| Formula | Space group | Case | Functional | Remark | Result |
|---|---|---|---|---|---|
| MgGa2SnN4 | I-4 | - | r2SCAN | - | volume 12.6 Å³/atom |
| Cu2GeO3 | Cc | lutetium dopant on a germanium site (Lu(Ge)) | the study of a defect (r2SCAN, along one configuration coordinate) | - | width of the defect's emission band at half its height, at 300 K 0.24 eV |
| Mg5Zn6 | Cmmm | - | r2SCAN | - | formation energy -0.10 eV/atom |
| MnP-type IrSi | Pnma | interstitial H | r2SCAN | - | binding energy of one added H atom -0.59 eV; volume that one added H atom takes up 4.5 Å³; change of the cell's net moment with one H atom added 0.00 μB |
| Hf3Ge2 | P4/mbm | dilute-limit Mo incorporation | r2SCAN | - | heat of solution of Mo on Hf's site -0.09 eV; heat of solution of Mo on Hf's site at saturation 0.15 eV; change of volume by one atom of Mo on Hf's site -7.8 Å³; binding energy of Mo on Hf's site with a vacancy 0.13 eV |
| Zn2InPN4 | Pmn21 | - | HSE06 | - | calculated band gap 2.85 eV |
| Mn2V3O8 | C2/m | - | HSE06 | - | formation energy -2.42 eV/atom |
| Y7HfPd8Bi8 (110) | F-43m | - | r2SCAN | - | surface energy 1.08 J/m2 |
| Rb2CuTaS4 | Fddd | - | r2SCAN+rVV10 | - | net magnetic moment 0.00 μB/atom |
| Ca4LaTe5 | R-3m | - | r2SCAN+rVV10 | - | mean surface energy of the equilibrium shape 0.485 J/m²; share of the equilibrium shape on its main form of face 100 %; flatness of the equilibrium shape 1; elongation of the equilibrium shape 1.01; sphericity of the equilibrium shape 0.81; formation energy of a 5 nm particle -1.749 eV per atom |
| CaCoOS (11-20) | P63mc | - | r2SCAN+U | - | surface energy 0.94 J/m2 |
| TiZn8Ge3Si4P16 (101) | I-4 | - | r2SCAN | may be polar | surface energy 1.04 J/m2 |